Simulation summary

At the PBE level, BaSrHfZrO6 in P2/m (at 2 GPa) shows a hole mass (harmonic mean over directions) of 1.276 m_e.